DFT results

formula; symmetry; method; result
TlTe (thallium monotelluride); Fm-3m; r2SCAN+rVV10, from the Fermi surface; average plasma frequency 6.42 eV
Pb2HfTiO6; Pc; DFT-r2SCAN; magnetic moment 0.0 μB/atom